transition-state theory on r2SCAN+rVV10 run on bare Ru(0001) surface, reaction AlMe3 → AlCH3* + CH3* + CH3* (in which further bonds part too; AlMe3 = trimethylaluminium), surface cell area 1.01 nm², p = 10 Pa (remark: this method missed its lab check on sticking probabilities; an upper limit; no saddle was found; other bonds change too) finished: base-10 logarithm of the per-site net rate in s⁻¹ at 150 °C, assuming no competing reactions = 4.5, base-10 logarithm of the per-site net rate in s⁻¹ at 250 °C, assuming no competing reactions = 4.4, base-10 logarithm of the per-site net rate in s⁻¹ at 350 °C, assuming no competing reactions = 4.4, base-10 logarithm of the per-site net rate in s⁻¹ at 450 °C, assuming no competing reactions = 4.4
transition-state theory on optB88-vdW//r2SCAN+rVV10 run on bare TiN(100), reaction PhSH → SPh* + H* (by S-H scission, on the surface's metal atoms; PhSH = benzenethiol), 1.16 nm² cell, gas at 10 Pa (remark: r2SCAN+rVV10 missed its lab check on sticking probabilities; a structure isn't fully relaxed; assumes that the H is carried off; with estimated vibrations) finished: base-10 logarithm of the per-site net rate in s⁻¹ at 150 °C, assuming no competing reactions = 4.4, base-10 logarithm of the per-site net rate in s⁻¹ at 250 °C, assuming no competing reactions = 4.3, base-10 logarithm of the per-site net rate in s⁻¹ at 350 °C, assuming no competing reactions = 4.3, base-10 logarithm of the per-site net rate in s⁻¹ at 450 °C, assuming no competing reactions = 4.2
transition-state theory on r2SCAN+rVV10 run on amorphous Si3N4 with 4.3 NH2 and 4.3 NH per 100 Å² of surface, reaction Ru(dmbd)(CO)3 → RuC9H10O3(NH2)* (in which the surface's Si-N bond parts, with what it took from the surface in brackets; Ru(dmbd)(CO)3 = tricarbonyl(2,3-dimethylbutadiene)ruthenium) at a full inhibitor layer of acetic acid (bound by AcOH + NH2* → C2H3O2* + NH3; 4.3 per nm²), surface cell area 1.16 nm², p = 10 Pa (remark: not checked against measurements; its edge-sharing tetrahedra may be unusually reactive; one patch of a glass that a learned potential made; the slab has a lower form; with estimated vibrations) finished: base-10 logarithm of the per-site net rate in s⁻¹ at 150 °C, assuming no competing reactions = -15.6, base-10 logarithm of the per-site net rate in s⁻¹ at 250 °C, assuming no competing reactions = -13.3, base-10 logarithm of the per-site net rate in s⁻¹ at 350 °C, assuming no competing reactions = -12.0
transition-state theory on optB88-vdW//r2SCAN+rVV10 run on hydroxylated monoclinic ZrO2(-111), with 4.5 bridging OH per nm², carrying the product of O-H* + RuCp2 → O-Ru(C5H5)* + CpH, reaction Ru(C5H5)* + H2 → RuH(C5H5)* + H* (with that H on an atom that held the fragment), 1.33 nm² cell, gas at 10 Pa (remark: not checked against measurements; a lower path may exist; the precursor's own reaction is doubtful; the product can fall back, so it assumes a further step that takes 1 s) finished: base-10 logarithm of the per-site net rate in s⁻¹ at 150 °C, assuming no competing reactions = -8.2, base-10 logarithm of the per-site net rate in s⁻¹ at 250 °C, assuming no competing reactions = -7.8, base-10 logarithm of the per-site net rate in s⁻¹ at 350 °C, assuming no competing reactions = -8.2, base-10 logarithm of the per-site net rate in s⁻¹ at 450 °C, assuming no competing reactions = -8.6
transition-state theory on rev-vdW-DF2//r2SCAN+rVV10 run on amorphous SiO2 with 4.1 OH/nm², reaction O-H* + HfCp2Cl2 → O-Hf(C5H5)2Cl* + HCl (HfCp2Cl2 = dichlorobis(cyclopentadienyl)hafnium) at a full inhibitor layer of bis(dimethylamino)dimethylsilane (bound by SiMe2(NMe2)2 + H* → SiC4H12N* + C2H7N; 2.1 per nm²), surface cell area 1.45 nm², p = 10 Pa (remark: not checked against measurements; an unconfirmed saddle; one patch of a glass that a learned potential made; the slab has a lower form; with estimated vibrations) finished: base-10 logarithm of the per-site net rate in s⁻¹ at 150 °C, assuming no competing reactions = -16.0, base-10 logarithm of the per-site net rate in s⁻¹ at 250 °C, assuming no competing reactions = -13.5, base-10 logarithm of the per-site net rate in s⁻¹ at 350 °C, assuming no competing reactions = -11.9
transition-state theory on rev-vdW-DF2//r2SCAN+rVV10 run on bare Cu(111) surface, reaction RuO4 → RuO3* + O* at a full inhibitor layer of 1,2,4-triazole (bound by triazole → C2H2N3* + ½ H2; 5.4 per nm²), surface cell area 1.48 nm², p = 10 Pa (remark: not checked against measurements; from a constrained structure, not a true saddle; the inhibitors move aside, over an unknown barrier; the rate leaves out the wait in a deeper state, so may be far too fast; the top may be a constrained point on the way into the layer; with estimated vibrations) finished: base-10 logarithm of the per-site net rate in s⁻¹ at 150 °C, assuming no competing reactions = -5.4, base-10 logarithm of the per-site net rate in s⁻¹ at 250 °C, assuming no competing reactions = -6.7, base-10 logarithm of the per-site net rate in s⁻¹ at 350 °C, assuming no competing reactions = -7.6
transition-state theory on rev-vdW-DF2//r2SCAN+rVV10 run on amorphous WO3 with 4.1 OH per nm² (a model of tungsten's native oxide), reaction O-H* + Hf(NMe2)4 → O-Hf(NMe2)3* + HNMe2 (Hf(NMe2)4 = tetrakis(dimethylamido)hafnium) at a full inhibitor layer of acetic acid (bound by AcOH + OH* → C2H3O2* + H2O; 3.4 per nm²), less one molecule per cell,, 1.46 nm² cell, gas at 10 Pa (remark: not checked against measurements; from a constrained structure, not a true saddle; its electronic state is in doubt; may be too low, as electrons probably enter the slab's coarsely sampled conduction band; one patch of a glass that a learned potential made; the constraint may raise the top; with estimated vibrations) finished: base-10 logarithm of the per-site net rate in s⁻¹ at 150 °C, assuming no competing reactions = -0.2, base-10 logarithm of the per-site net rate in s⁻¹ at 250 °C, assuming no competing reactions = -1.2, base-10 logarithm of the per-site net rate in s⁻¹ at 350 °C, assuming no competing reactions = -1.8
transition-state theory on optB88-vdW//r2SCAN+rVV10 run on amorphous Ta2O5 with 4.7 OH/nm², reaction Hf(OtBu)4 → Hf(OtBu)3* + OtBu* (Hf(OtBu)4 = tetrakis(tert-butoxo)hafnium), surface cell area 1.27 nm², p = 10 Pa (remark: r2SCAN+rVV10 missed its lab check on sticking probabilities; crowded by its periodic images; one patch of a glass that a learned potential made; the product can fall back, so it assumes a further step that takes 1 s; the slab has a lower form; with estimated vibrations) finished: base-10 logarithm of the per-site net rate in s⁻¹ at 150 °C, assuming no competing reactions = -4.9, base-10 logarithm of the per-site net rate in s⁻¹ at 250 °C, assuming no competing reactions = -4.5, base-10 logarithm of the per-site net rate in s⁻¹ at 350 °C, assuming no competing reactions = -4.2, base-10 logarithm of the per-site net rate in s⁻¹ at 450 °C, assuming no competing reactions = -4.3
transition-state theory on ωB97M-V//r2SCAN+rVV10 run on amorphous HfO2 with 6.7 OH per nm², reaction O-H* + Hf(NMe2)4 → O-Hf(NMe2)3* + HNMe2 (Hf(NMe2)4 = tetrakis(dimethylamido)hafnium) at a full inhibitor layer of bis(dimethylamino)dimethylsilane (bound by SiMe2(NMe2)2 + H* → SiC4H12N* + C2H7N; 1.7 per nm²), 1.19 nm² cell, gas at 10 Pa (remark: not checked against measurements; from a constrained structure, not a true saddle; includes a rearrangement of the surface; one patch of a glass that a learned potential made; the top may be a constrained point on the way into the layer; with estimated vibrations) finished: base-10 logarithm of the per-site net rate in s⁻¹ at 150 °C, assuming no competing reactions = -8.2, base-10 logarithm of the per-site net rate in s⁻¹ at 250 °C, assuming no competing reactions = -8.1, base-10 logarithm of the per-site net rate in s⁻¹ at 350 °C, assuming no competing reactions = -8.1
transition-state theory on r2SCAN+rVV10 run on amorphous Al2O3 with 7.2 OH/nm², reaction O-H* + Hf(NMe2)4 → O-Hf(NMe2)3* + HNMe2 (Hf(NMe2)4 = tetrakis(dimethylamido)hafnium) at a full inhibitor layer of acetylacetone (enol) (bound by Hacac + OH* → C5H7O2* + H2O; 3.6 per nm²), surface cell area 1.11 nm², p = 10 Pa (remark: not checked against measurements; from a constrained structure, not a true saddle; one patch of a glass that a learned potential made; the slab has a lower form; with estimated vibrations) finished: base-10 logarithm of the per-site net rate in s⁻¹ at 150 °C, assuming no competing reactions = -18.2, base-10 logarithm of the per-site net rate in s⁻¹ at 250 °C, assuming no competing reactions = -15.8, base-10 logarithm of the per-site net rate in s⁻¹ at 350 °C, assuming no competing reactions = -14.1
transition-state theory on r2SCAN+rVV10 run on bare Mo(110) surface, reaction [C4H9S]* + HfCl4 → Cl* + [C4H9S]HfCl3* at a full inhibitor layer of butanethiol (bound by BuSH → C4H9S* + ½ H2; 5.9 per nm²), less one molecule per cell,, surface cell area 1.54 nm², p = 10 Pa (remark: not checked against measurements; from a constrained structure, not a true saddle; the separated products may be too high; the top may be a constrained point on the way into the layer; with estimated vibrations) finished: base-10 logarithm of the per-site net rate in s⁻¹ at 150 °C, assuming no competing reactions = -16.9, base-10 logarithm of the per-site net rate in s⁻¹ at 250 °C, assuming no competing reactions = -13.6, base-10 logarithm of the per-site net rate in s⁻¹ at 350 °C, assuming no competing reactions = -11.4
transition-state theory on r2SCAN+rVV10 run on bare Co(0001), reaction TiCl4 → TiCl3* + Cl*, 0.84 nm² cell, gas at 10 Pa (remark: this method missed its lab check on sticking probabilities; the product can fall back, so it assumes a further step that takes 1 s) finished: base-10 logarithm of the per-site net rate in s⁻¹ at 150 °C, assuming no competing reactions = 0.8, base-10 logarithm of the per-site net rate in s⁻¹ at 250 °C, assuming no competing reactions = 0.8, base-10 logarithm of the per-site net rate in s⁻¹ at 350 °C, assuming no competing reactions = 0.7, base-10 logarithm of the per-site net rate in s⁻¹ at 450 °C, assuming no competing reactions = 0.7
transition-state theory on rev-vdW-DF2//r2SCAN+rVV10 run on Cu2O(100) model of the Cu native oxide, with 5.6 bridging OH sites per nm², reaction CoCp2 → C10H9Co* + H* (by C-H scission; CoCp2 = bis(cyclopentadienyl)cobalt), surface cell area 1.43 nm², p = 10 Pa (remark: this method missed its lab check on sticking probabilities; a by-product's leaving isn't counted; a higher saddle may lie on the way; the product can fall back, so it assumes a further step that takes 1 s; with estimated vibrations) finished: base-10 logarithm of the per-site net rate in s⁻¹ at 150 °C, assuming no competing reactions = -8.2, base-10 logarithm of the per-site net rate in s⁻¹ at 250 °C, assuming no competing reactions = -7.8, base-10 logarithm of the per-site net rate in s⁻¹ at 350 °C, assuming no competing reactions = -8.7, base-10 logarithm of the per-site net rate in s⁻¹ at 450 °C, assuming no competing reactions = -9.4
transition-state theory on r2SCAN+rVV10 run on bare W(110) surface, reaction Ru(EtCp)(dmpd) → C14H19Ru* + H* (by C-H scission; Ru(EtCp)(dmpd) = (2,4-dimethylpentadienyl)(ethylcyclopentadienyl)ruthenium), surface cell area 1.13 nm², p = 10 Pa (remark: this method missed its lab check on sticking probabilities; crowded by its periodic images; from a constrained structure, not a true saddle; other bonds change too; the adsorbed molecule has a nearly broken bond; with estimated vibrations) finished: base-10 logarithm of the per-site net rate in s⁻¹ at 150 °C, assuming no competing reactions = -11.3, base-10 logarithm of the per-site net rate in s⁻¹ at 250 °C, assuming no competing reactions = -6.3, base-10 logarithm of the per-site net rate in s⁻¹ at 350 °C, assuming no competing reactions = -3.0, base-10 logarithm of the per-site net rate in s⁻¹ at 450 °C, assuming no competing reactions = -0.6